Mg2NiO4 (P4122) | HSE | theoretical lowest direct bandgap: 3.27 eV
Lu2NiSi6 (Cmmm) | r²SCAN | enthalpy of formation: -0.5 eV/atom
Hf2(CN2)N2 (#164), (10-11) surface plane | r²SCAN | surface energy γ: 1.0 J/m^2
Y4N2Po3 (C2/m) | r²SCAN | theoretical electronic band gap: 0.5 eV